First-principles data

crystal & space group & case & functional & remark & result \\
\hline
rhombohedral ZnAl$_{10}$O$_{16}$ & R3m & - & r2SCAN & signs depend on the cell's orientation & piezoelectric stress coefficient (e15) 0.11 C/m²; piezoelectric stress coefficient (e22) 0.15 C/m²; piezoelectric stress coefficient (e31) 0.02 C/m²; piezoelectric stress coefficient (e33) -0.07 C/m² \\
hexagonal CaCuSb & P6$_3$/mmc & CB electrons & r2SCAN with spin–orbit coupling & The undoped crystal's own electrons and holes change the coefficient by 10 μV/K or more up to 10²⁰ per cm³ at 300 K, up to 10²¹ at 600 K and up to 10²¹ at 900 K, and the second set's often at heavier doping and lower temperature too. Those values hang on the overlap, and on giving electrons and holes the same relaxation time. r2SCAN can close a real gap. HSE06 gives these bands a gap of 0.11 eV & highest power factor over relaxation time (300 K) 35 ×10¹⁰ W/(m K² s); highest power factor over relaxation time (600 K) 87 ×10¹⁰ W/(m K² s); highest power factor over relaxation time (900 K) 120 ×10¹⁰ W/(m K² s) \\
La4Ni3O8 & I4/mmm & at 600 K & r2SCAN+U & - & frequency below which heat is carried (50%) 80 cm-1; frequency below which heat is carried (90%) 384 cm-1 \\
orthorhombic Ag(AsF$_6$)F & Pnma & - & r2SCAN & has imaginary modes; without LO-TO splitting & highest zone-center phonon 742 cm⁻¹ \\